DFT results

We ran DFT-r2SCAN on a Zn atom (bonded to 4 O and 1 H; to 4 O without the defect; 1.80 Å from the defect) at interstitial H (charge -1; as H on metal; nearest metals In at 1.8 Å, Zn at 1.8 Å, In at 3.0 Å, Zn at 3.1 Å and Zn at 3.2 Å) in a-In–Ga–Zn–O with cation ratio In:Ga:Zn = 2:1:2 (remark: such values missed their lab check; a learned potential made the glass; usually not the lowest form at this charge) and found that its ⁶⁷Zn quadrupole coupling constant (C_Q) is -15.2 MHz and its quadrupolar asymmetry parameter ηQ is 0.44.